clean surface of InGaZnO4 in the amorphous phase, In atom (in C6H15InN; bonded to 2 C and N, and to O of the surface) of reacted (3-dimethylaminopropyl)dimethylindium (split into C6H15InN (on O) and CH3 (on In)), 0.86 nm⁻² coverage | PBEsol ΔSCF on r²SCAN+rVV10 geometries (remark: not checked against measurements; one small patch, and a learned potential made the glass; other products may be lower) | core-level In 3d5/2 binding-energy shift (relative to In bonded to 3 C and N in gaseous InMe2(dmp)): 1.09 eV